First-principles data

DFT-r2SCAN run on amorphous form of InGaZnO4, O atom (bonded to 1 In, 1 Ga and 1 Zn; 3.65 Å from the defect) at interstitial H (charge +1; as a hydroxyl; nearest metals Ga at 2.4 Å, Ga at 2.6 Å, In at 2.7 Å, In at 2.8 Å and In at 2.8 Å) (remark: such values missed their lab check; a learned potential made the glass) finished: ¹⁷O QCC (C_Q) = 5.46 MHz, asymmetry parameter of the nuclear quadrupole interaction = 0.75
DFT-r2SCAN run on amorphous oxide with a metal composition of In:Ga:Zn = 1:3:2, O atom (bonded to 3 Ga; 2.84 Å from the defect) at an O vacancy holding two H (charge +2; as one H on metal and a hydroxyl; the missing O was bonded to 2 Ga and 1 Zn; nearest metals Ga at 1.9 Å, Ga at 2.0 Å, Zn at 2.9 Å, Ga at 3.3 Å and Ga at 3.3 Å) (remark: such values missed their lab check; a learned potential made the glass) finished: ¹⁷O QCC (C_Q) = 5.99 MHz, asymmetry parameter of the nuclear quadrupole interaction = 0.10
r²SCAN with semicore states run on amorphous form of Ga2O3, O atom (bonded to 3 Ga at 1.82 to 1.89 Å), quenched, defect-free, sample ID 4 (remark: such values missed their lab check; a learned potential made the glass) finished: ¹⁷O QCC (C_Q) = 5.08 MHz
DFT-r2SCAN run on amorphous oxide with a metal composition of In:Ga:Zn = 2:1:1, O atom (bonded to 3 In and 1 Zn; 2.83 Å from the defect) at an O vacancy (charge +2; the missing O was bonded to 4 In; nearest metals In at 2.1 Å, In at 2.2 Å, In at 2.6 Å, In at 2.9 Å and In at 3.5 Å) (remark: such values missed their lab check; a learned potential made the glass) finished: ¹⁷O QCC (C_Q) = 2.92 MHz, asymmetry parameter of the nuclear quadrupole interaction = 0.83